First-principles data

rhombohedral SrB2Se4 [R-3]
functional: r2SCAN+rVV10
elastic constant (C15): 1.7 GPa

alpha-CuMoO4
functional: DFT (r2SCAN)
elastic constant (C11): 153 GPa
elastic constant (C12): 59.3 GPa
elastic constant (C13): 46.3 GPa
elastic constant (C22): 74.8 GPa
elastic constant (C23): 32.1 GPa
elastic constant (C33): 60.0 GPa

triclinic Pd13Ge2 [P-1]
functional: DFT (r2SCAN)
elastic constant (C45): 4.7 GPa
elastic constant (C46): 11.6 GPa
elastic constant (C56): -0.5 GPa

monoclinic BaAgB3S6 [Cc]
functional: DFT (r2SCAN)
elastic constant (C44): 5.8 GPa
elastic constant (C55): 5.9 GPa
elastic constant (C66): 18.5 GPa
elastic constant (C15): 7.4 GPa
elastic constant (C25): 1.8 GPa
elastic constant (C35): -0.4 GPa

cubic Ti2Co6C [Fm-3m]
functional: DFT (r2SCAN)
elastic constant (C11): 376 GPa
elastic constant (C12): 178 GPa
elastic constant (C44): 143 GPa

GdRh2Si2 [I4/mmm]
functional: DFT (r2SCAN)
elastic constant (C11): 280 GPa
elastic constant (C12): 123 GPa
elastic constant (C13): 98.6 GPa
elastic constant (C33): 263 GPa
elastic constant (C44): 102 GPa
elastic constant (C66): 135 GPa

4H-Ag [P63/mmc]
functional: DFT (r2SCAN)
elastic constant (C11): 147 GPa
elastic constant (C12): 91.1 GPa
elastic constant (C13): 72.7 GPa
elastic constant (C33): 163 GPa
elastic constant (C44): 19.9 GPa

CaMg2Ga2N4 [Cm]
functional: DFT (r2SCAN)
elastic constant (C46): 2.4 GPa

brannerite-type ZnV2O6
functional: DFT (r2SCAN)
elastic constant (C46): -9.3 GPa

CaMg(AsO4)F [C2/c]
functional: DFT (r2SCAN)
remark: elastically unstable
elastic constant (C11): 171 GPa
elastic constant (C12): 57.0 GPa
elastic constant (C13): 44.8 GPa
elastic constant (C22): 221 GPa
elastic constant (C23): 59.6 GPa
elastic constant (C33): 144 GPa

orthorhombic BiMgGaS4 [Imma]
functional: DFT (r2SCAN)
elastic constant (C11): 118 GPa
elastic constant (C12): 43.2 GPa
elastic constant (C13): 52.9 GPa
elastic constant (C22): 120 GPa
elastic constant (C23): 57.3 GPa
elastic constant (C33): 110 GPa

orthorhombic Ba2MnInS5 [Cmc21]
functional: r2SCAN+rVV10
elastic constant (C11): 88.4 GPa
elastic constant (C12): 44.4 GPa
elastic constant (C13): 36.5 GPa
elastic constant (C22): 54.5 GPa
elastic constant (C23): 37.7 GPa
elastic constant (C33): 50.0 GPa

orthorhombic Sc2SnO [Pnma]
functional: DFT (r2SCAN)
elastic constant (C11): 117 GPa
elastic constant (C12): 60.4 GPa
elastic constant (C13): 58.4 GPa
elastic constant (C22): 121 GPa
elastic constant (C23): 46.9 GPa
elastic constant (C33): 151 GPa

orthorhombic CaMgIn [Pnma]
functional: DFT (r2SCAN)
elastic constant (C44): 36.4 GPa
elastic constant (C55): 13.4 GPa
elastic constant (C66): 23.1 GPa

monoclinic La2MoMnSi2C [Cm]
functional: DFT (r2SCAN)
elastic constant (C46): 4.5 GPa

monoclinic Ba2RhAg2 [C2/m]
functional: DFT (r2SCAN)
elastic constant (C44): 11.3 GPa
elastic constant (C55): 14.5 GPa
elastic constant (C66): 11.8 GPa
elastic constant (C15): 0.9 GPa
elastic constant (C25): 4.7 GPa
elastic constant (C35): -5.0 GPa

half-Heusler ScPdSb [F-43m]
functional: DFT (r2SCAN)
elastic constant (C11): 161 GPa
elastic constant (C12): 82.7 GPa
elastic constant (C44): 60.2 GPa

monoclinic TiSi2O6 [C2/c]
functional: DFT (r2SCAN)
elastic constant (C44): 66.2 GPa
elastic constant (C55): 71.5 GPa
elastic constant (C66): 82.0 GPa
elastic constant (C15): 16.1 GPa
elastic constant (C25): -4.3 GPa
elastic constant (C35): -16.4 GPa

orthorhombic CaIrIn2 [Pnma]
functional: DFT (r2SCAN)
elastic constant (C11): 133 GPa
elastic constant (C12): 73.5 GPa
elastic constant (C13): 52.0 GPa
elastic constant (C22): 125 GPa
elastic constant (C23): 58.8 GPa
elastic constant (C33): 104 GPa

orthorhombic Y3Rh2Si3 [Cmcm]
functional: DFT (r2SCAN)
elastic constant (C44): 64.7 GPa
elastic constant (C55): 74.0 GPa
elastic constant (C66): 86.6 GPa

tetragonal FeCo2Rh9 [P4/mmm]
functional: DFT (r2SCAN)
elastic constant (C11): 343 GPa
elastic constant (C12): 201 GPa
elastic constant (C13): 201 GPa
elastic constant (C33): 345 GPa
elastic constant (C44): 166 GPa
elastic constant (C66): 168 GPa

Zr2PtAu [P21/m]
functional: DFT (r2SCAN)
elastic constant (C46): 2.6 GPa

tetragonal Sc2MgSn [P4/mmm]
functional: DFT (r2SCAN)
elastic constant (C11): 118 GPa
elastic constant (C12): 30.1 GPa
elastic constant (C13): 49.4 GPa
elastic constant (C33): 103 GPa
elastic constant (C44): 62.6 GPa
elastic constant (C66): 38.5 GPa

tetragonal BaMgSb2 [I4/mmm]
functional: r2SCAN+rVV10
elastic constant (C11): 84.3 GPa
elastic constant (C12): 20.1 GPa
elastic constant (C13): 21.1 GPa
elastic constant (C33): 59.5 GPa
elastic constant (C44): 27.8 GPa
elastic constant (C66): 32.5 GPa